Computed values

crystal  symmetry  functional  remark  total-energy difference E − E(ordered I422) [meV atom⁻¹]
Al2InPo4Tl  P4/mcc, tetragonal  AM05  doubtful: it includes the strain energy of another functional's geometry  -0.489